Simulation summary

1. amorphous SiO2 with 4.1 OH per nm², trichloro(cyclopentadienyl)hafnium adsorbed on a full inhibitor layer of acetic acid (bound by AcOH + OH* → C2H3O2* + H2O; 3.4 per nm²), less one molecule per cell,, 1.45 nm² cell, gas at 10 Pa: transition-state theory on r²SCAN+rVV10 (remark: not checked against measurements; one patch of a glass that a learned potential made; the slab has a lower form; with estimated vibrations) log10 of the equilibrium fractional coverage by the intact molecule, ignoring reactions (250 °C) -5.1